Calculated properties

- the gas-phase oxidative addition RuCl2(CO)2 + H2O → RuH(OH)Cl2(CO)2: ωB97X-D3(BJ) q_Hirshfeld(Ru) in the product 0.45 e